According to LDA, Mo2CSi (space group #187) has a density of states within about 0.2 eV of the Fermi level of 0.399 states/eV per atom and a mean Fermi velocity of 4.167 10⁵ m/s.
According to TASK, TaNb2Al9(100) (space group #12) (4.3 Å thick film) has a density of states within about 0.2 eV of the Fermi level of 0.933 states/eV per atom.
According to r2SCAN+SOC, TiMoC (space group #109) has a density of states within about 0.2 eV of the Fermi level of 0.648 states/eV per atom.
According to GGA-PBEsol, TaNb3O8(001) (space group #71) (7.0 Å thick film) has a density of states within about 0.2 eV of the Fermi level of 0.575 states/eV per atom.
At the optPBE-vdW level, the (10-10) surface of LaCoZn (space group P-62m) (18.2 Å film) shows a density of states within about 0.2 eV of the Fermi level of 0.642 states/eV per atom.
According to optPBE-vdW, a (001) film of Y3AlSe2 (about 13 Å thick (on the ordered crystal's own axes), with Lu for the outermost Y) has a density of states within about 0.2 eV of the Fermi level of 0.247 states/eV per atom.
At the r2SCAN+D3(BJ)-ATM level, NbSiC2(100) (space group #31) (7.9 Å thick film) shows a density of states within about 0.2 eV of the Fermi level of 0.345 states/eV per atom.
According to BEEF-vdW, a (110) slab of Ti3W2Zn (approx. thickness 9 Å, Hf instead of the outermost Ti) has a density of states within about 0.2 eV of the Fermi level of 1.046 states/eV per atom.
According to HSE12, Ta5Mo(100) (space group #12) (19.6 Å thick film) has a density of states within about 0.2 eV of the Fermi level of 0.651 states/eV per atom.
At the SG4 level, In2AlNAs2 (space group #156) shows a density of states within about 0.2 eV of the Fermi level of 0.117 states/eV per atom.
At the HSE level, ScGaAl(010) (space group #62) (8.1 Å thick film) shows a density of states within about 0.2 eV of the Fermi level of 0.417 states/eV per atom.
According to r²SCAN, LaAu2ZnAl2(11-20) (space group #164) (6.6 Å thick film) has a density of states within about 0.2 eV of the Fermi level of 0.582 states/eV per atom.
According to r²SCAN, NiSbO2 (space group #20) has a density of states within about 0.2 eV of the Fermi level of 0.134 states/eV per atom, a spin polarisation near the Fermi level of -60.05 % and a largest spin moment on one atom of 1.017 μB.
According to r²SCAN, the (100) surface of CaPdAlSi2 (space group I-4m2) (4.1 Å film) has a density of states within about 0.2 eV of the Fermi level of 0.232 states/eV per atom.
At the r²SCAN level, the (100) surface of Ti2TaW2Mo4 (space group C2/m) (12.7 Å film) shows a density of states within about 0.2 eV of the Fermi level of 0.842 states/eV per atom.
At the HSE12 level, WMo9 (space group #123) (remark: doubtful) shows a density of states within about 0.2 eV of the Fermi level of 0.412 states/eV per atom.
According to LDA, Ti3Co2Cu(110) (space group #123) (6.3 Å thick film) has a density of states within about 0.2 eV of the Fermi level of 1.026 states/eV per atom and a largest spin moment on one atom of 0.004 μB.
According to r²SCAN, Ti2TaZn6(10-10) (space group #191) (6.3 Å thick film) has a density of states within about 0.2 eV of the Fermi level of 1.058 states/eV per atom.
According to r²SCAN, Rh3In4(0001) (space group #166) (21.7 Å thick film) has a density of states within about 0.2 eV of the Fermi level of 0.462 states/eV per atom.
According to LDA, the (001) surface of Pt7Ag5 (space group C2/m) (13.7 Å film) has a density of states within about 0.2 eV of the Fermi level of 0.656 states/eV per atom.
According to GGA-PBEsol, RuFeIrSi(110) (space group #216) (6.2 Å thick film) has a density of states within about 0.2 eV of the Fermi level of 0.919 states/eV per atom, a spin polarisation near the Fermi level of -10.17 % and a largest spin moment on one atom of 3.065 μB.
At the r²SCAN level, B27 titanium monosilicide(110) (6.3 Å thick film) shows a density of states within about 0.2 eV of the Fermi level of 0.704 states/eV per atom.
According to HISS, ZrMn2B2 (space group #139) has a density of states within about 0.2 eV of the Fermi level of 0.324 states/eV per atom, a spin polarisation near the Fermi level of 30.34 % and a largest spin moment on one atom of 3.599 μB.
At the GGA-PBEsol level, W5Ag3 (space group #71) shows a density of states within about 0.2 eV of the Fermi level of 0.651 states/eV per atom, a shear modulus (Hill average) of 70.58 GPa, a Young's modulus (Hill average) of 192.7 GPa, a Poisson's ratio (Hill average) of 0.365, a longitudinal speed of sound in a polycrystal of 4.525 km/s and a transverse speed of sound in a polycrystal of 2.087 km/s.
At the r²SCAN level, a (001) slab of yttrium monosulfide (YS) (thickness: approx. 11 Å) shows a density of states within about 0.2 eV of the Fermi level of 0.496 states/eV per atom.
At the HSE level, Sr2NiH5 (space group #107) shows a density of states within about 0.2 eV of the Fermi level of 0.176 states/eV per atom.
At the GGA-PBEsol level, Pr2BiO2(101) (space group #139) (11.3 Å thick film) shows a density of states within about 0.2 eV of the Fermi level of 2.619 states/eV per atom and a largest spin moment on one atom of 1.859 μB.
According to HSE, UPt (space group #166) has a density of states within about 0.2 eV of the Fermi level of 0.892 states/eV per atom, a spin polarisation near the Fermi level of -7.83 % and a largest spin moment on one atom of 1.213 μB.
At the r²SCAN level, the (110) surface of ScAuZnAl (space group F-43m) (4.5 Å film) shows a density of states within about 0.2 eV of the Fermi level of 0.792 states/eV per atom.
According to OFR2, La2FeCoCGe2 (space group #8) has a density of states within about 0.2 eV of the Fermi level of 0.612 states/eV per atom.
According to GGA-PBEsol, a (110)-oriented surface of scandium monotelluride (ScTe) (space group #129) (5.6 Å thick film) has a density of states within about 0.2 eV of the Fermi level of 0.708 states/eV per atom.
At the HSE level, Fe2Co(110) (space group #139) (5.9 Å thick film) (remark: doubtful: the cells may be in different spin or electronic states, so their differences needn't come from the stated change) shows a density of states within about 0.2 eV of the Fermi level of 0.355 states/eV per atom, a spin polarisation near the Fermi level of -39.08 % and a largest spin moment on one atom of 3.262 μB.